Simulation summary

We ran r2SCAN meta-GGA on BiCdS2Br (space group C2/m) and found that its r2SCAN gap without the coupling is 2.15 eV.
We ran r2SCAN meta-GGA on monoclinic BaGe(AsO4)2 (space group #12) and found that its r2SCAN gap without the coupling is 3.86 eV.
We ran r2SCAN meta-GGA on triclinic CdPuO4(OH)2 (space group #1) and found that its r2SCAN gap without the coupling is 0.76 eV.
When orthorhombic C4H11ClSi (space group #33) is calculated with r2SCAN meta-GGA, the r2SCAN gap without the coupling is 5.79 eV.